Calculations on Sr2Pd4Bi3Sb (P-4m2) with r²SCAN+rVV10 yield a palladium 4d occupation number per atom of 9.4, a band center ε_4d − EF of occupied Pd states of -3.13 eV, a bismuth 6s occupation number per atom of 1.8, a band center ε_6s − EF of occupied Bi states of -11.31 eV, a bismuth 6p occupation number per atom of 3.6 and a band center ε_6p − EF of occupied Bi states of -3.09 eV.
Calculations on HgFeHF6 (P1) with r²SCAN+U yield a V/N of 12.6 A^3/atom.
With r2SCAN, we obtain for La2Au4GaGe3 (P-4m2) an absorptive part of the interband relative permittivity at 0.5 eV of 47, an absorptive part of the interband relative permittivity at 0.75 eV of 34, an absorptive part of the interband relative permittivity at 1 eV of 23, an absorptive part of the interband relative permittivity at 1.25 eV of 16, an absorptive part of the interband relative permittivity at 1.5 eV of 15 and an absorptive part of the interband relative permittivity at 2 eV of 20.
Calculations on Cr2MnCo5 (I4/mmm) with r2SCAN yield a magnetic moment of 0.00 Bohr magnetons per atom.
Calculations on Y3ScP4 (P2/c) with r2SCAN yield a real relative permittivity (n² − k²) at 633 nm of 8.2 and an optical dielectric constant (imaginary part, 633 nm) of 11.
Calculations on BaSr2Mg2In2 (R-3m) with r2SCAN yield an absorptive part of the interband relative permittivity at 3 eV of 11 and an absorptive part of the interband relative permittivity at 5 eV of 2.9.
Calculations on Nb2VRh (P42/mmc) with r2SCAN yield a V/N of 16.0 A^3/atom.
Calculations on Fe7Sn8 (P2/m) with r2SCAN yield a C44 of 53.6 GPa, a C55 of 55.5 GPa, a C66 of 50.3 GPa, a C15 of 1.0 GPa, a C25 of -22.6 GPa and a C35 of 2.9 GPa.